First-principles data

Calculations on K2CrMoN4 [P1] with r2SCAN shifted to the HSE06 gap yield a calculated absorption edge offset above Eg of 0.32 eV, a threshold energy for direct absorption of 10 per micrometer of 1.75 eV, a direct absorption coefficient at 589 nm of 40 per μm and an ideal solar cell efficiency η (thickness L = 0.5 μm, direct absorption) of 22.8 %.